First-principles data

trigonal GeSi3O8 in No. 143, uniaxial [0001] strain of +1.6%, laterally clamped / PBE+D3(BJ) / electron effective mass m*: 0.62 m0
orthorhombic Hf2ZrTiO8 in No. 35, uniaxial strain ∥ [100]: -1% / GGA-PBE / mean atomic volume: 12.2 A^3/atom
trigonal InAlNSb in No. 156 / r²SCAN (remark: doubtful) / mean magnitude of the group velocity on the Fermi surface: 4.559 10⁵ m/s
hexagonal Sn3As4 in No. 176 / LAK / calculated band-gap energy: 0.00 eV